compound	symmetry	case	method	remark	result	experiment
FeCoPtNi	Pmmm	sheared by +4.5% between the [010] and [100] axes	PBE	-	DOS within ~0.2 eV of E_F 0.709 states/eV per atom; mean magnitude of the group velocity on the Fermi surface 3.521 10⁵ m/s; electron spin polarization in an energy window around E_F -51.18 %; maximum atom-resolved spin moment 2.906 Bohr magnetons	-
NbSbCl	P3m1	-	r2SCAN	-	DOS within ~0.2 eV of E_F 0.497 states/eV per atom; mean magnitude of the group velocity on the Fermi surface 4.533 10⁵ m/s	-
Ag2PbSnS5	P3m1	-	rev-vdW-DF2	-	DOS within ~0.2 eV of E_F 0.596 states/eV per atom	-
CoFe	Cmmm	pressurized to 4 GPa	PBEsol	-	DOS within ~0.2 eV of E_F 0.930 states/eV per atom; mean magnitude of the group velocity on the Fermi surface 3.548 10⁵ m/s; electron spin polarization in an energy window around E_F -60.07 %; maximum atom-resolved spin moment 2.491 Bohr magnetons	CoFe (ordered CsCl type, Pm-3m) at ambient pressure: ordered moment 3.05 μB (for Fe, approximate)
W3MoCrN5	P3m1	+0.5% [0001] uniaxial strain	PBEsol	-	DOS within ~0.2 eV of E_F 0.633 states/eV per atom; electron spin polarization in an energy window around E_F 12.15 %; energy difference ΔE with respect to the unstrained lattice 0.428 meV/atom; uniaxial stress σ (positive in tension) 3.381 GPa	-
WGeSi	I4mm	-	PBEsol	-	DOS within ~0.2 eV of E_F 0.158 states/eV per atom; mean magnitude of the group velocity on the Fermi surface 5.013 10⁵ m/s	-
HfSi4C3Ge2	I-4m2	-3% strain along the [001] axis, no transverse cell relaxation	TPSS	-	DOS within ~0.2 eV of E_F 0.274 states/eV per atom	-
Fe2CoPd	P4/mmm	-3.6% strain along the [001] axis, no transverse cell relaxation	PBEsol	-	DOS within ~0.2 eV of E_F 0.735 states/eV per atom; mean magnitude of the group velocity on the Fermi surface 3.369 10⁵ m/s; electron spin polarization in an energy window around E_F -60.52 %; maximum atom-resolved spin moment 2.749 Bohr magnetons	-
ZnNiSb2	P-3m1	with the lattice vectors of AuNiSb2	LDA	-	DOS within ~0.2 eV of E_F 0.432 states/eV per atom; mean magnitude of the group velocity on the Fermi surface 6.008 10⁵ m/s	-
hcp Cu	P63/mmc	+2% biaxial strain in the (11-20) plane	PBEsol	-	DOS within ~0.2 eV of E_F 0.326 states/eV per atom; mean magnitude of the group velocity on the Fermi surface 9.655 10⁵ m/s; energy difference ΔE with respect to the unstrained lattice 5.154 meV/atom	-
TaCrCN	Pmm2	pressurized to 4 GPa	PBEsol	doubtful	DOS within ~0.2 eV of E_F 0.190 states/eV per atom; mean magnitude of the group velocity on the Fermi surface 2.840 10⁵ m/s	-
CuSbSe2	P3m1	-	AM05	-	DOS within ~0.2 eV of E_F 0.425 states/eV per atom; mean magnitude of the group velocity on the Fermi surface 4.222 10⁵ m/s	-
W3Mn3Pt2	P-6m2	biaxially strained by +3% in the (11-20) plane	LAK	-	DOS within ~0.2 eV of E_F 0.829 states/eV per atom	-
AlW	Cmmm	on the lattice of TiW	PW91	-	DOS within ~0.2 eV of E_F 0.513 states/eV per atom; mean magnitude of the group velocity on the Fermi surface 6.342 10⁵ m/s	-
IrNi3Si4	Pm	-	PBE	-	DOS within ~0.2 eV of E_F 0.272 states/eV per atom	-
Ba2Ag2PBi	P-6m2	biaxially strained by +0.75% in the (11-20) plane	PBE	doubtful	DOS within ~0.2 eV of E_F 0.084 states/eV per atom	-